linear response in r2SCAN gives rock salt ZrC [Fm-3m] an electron-phonon coupling parameter λel-ph of 0.19.

DD-RSH-CAM with spin-orbit coupling gives AgAl3Sb2Te2 [P-4m2] a computed difference between the lowest direct and fundamental band gaps (E_dir − Eg) in DD-RSH-CAM of 0.00 eV.

r2SCAN+rVV10 predicts that half-Heusler PtHoSb(331) (remark: may be polar) has a surface energy γ of 1.65 J/m^2.

harmonic phonons (r2SCAN, with PBEsol+U's Born charges) predicts that NiTlAsO4 [R-3] has a lowest zone-centre optical mode frequency calculated with r2SCAN (negative if imaginary) of 40 cm^-1, a highest zone-centre mode frequency from r²SCAN, neglecting LO–TO splitting of 854 cm^-1, an ω_min at cell-doubling q-points (r2SCAN, negative if imaginary) of 10 cm^-1, a wavenumber of the largest imaginary mode at the r²SCAN level (written as negative, 0 if absent) of 0 cm^-1, a maximum phonon energy ħω_max (r²SCAN) of 862 cm^-1 and an average phonon frequency (r2SCAN) of 338 cm^-1.

DFT (r2SCAN) gives the zirconium aluminum sulfide Zr4Al2S [C2/m] a volume per atom of 20.0 Å^3/atom.

DFT (r2SCAN) predicts that the barium indium oxide Ba2In2O5 [Pbca] has a magnetic moment per atom of 0.00 μB per atom.

DFT (r2SCAN) predicts that Ba3Sc2O6 [I4/mmm] has a bulk modulus B0 of 102 GPa.

r2SCAN+rVV10 gives the yttrium indium oxide Y3InO6 [Ia-3] a magnetic moment per atom of 0.00 μB per atom.